Simulation summary

When an O atom (bonded to 2 In and 2 Ga; 2.86 Å from the defect) (the higher in coupling of 2 such) at an O vacancy holding one H (charge -1; as H on metal; the missing O was bonded to 3 In and 1 Zn; nearest metals Zn at 1.5 Å, Zn at 1.7 Å, Zn at 1.8 Å, Zn at 2.4 Å and Zn at 3.2 Å) in non-crystalline InGaZnO₄ is calculated with DFT (r2SCAN) (remark: such values missed their lab check; a learned potential made the glass; metals trap two of the electrons, and in HSE06 such forms are almost never as stable as charge +1; includes a lasting rearrangement of the glass), the quadrupole coupling C_Q of ¹⁷O is 2.26 MHz and the field-gradient asymmetry η is 0.42.
When an O atom (bonded to 2 Ga and 1 Zn; 3.20 Å from the defect) at interstitial H (charge -1; as H on metal; nearest metals Zn at 1.6 Å, Ga at 1.8 Å, Zn at 2.8 Å, Zn at 2.9 Å and Ga at 2.9 Å) in amorphous In-Ga-Zn-O (In:Ga:Zn = 1:3:2) is calculated with HSE06 on r2SCAN geometries (remark: such values missed their lab check; a learned potential made the glass; usually not the lowest form at this charge), the quadrupole coupling C_Q of ¹⁷O is 5.61 MHz.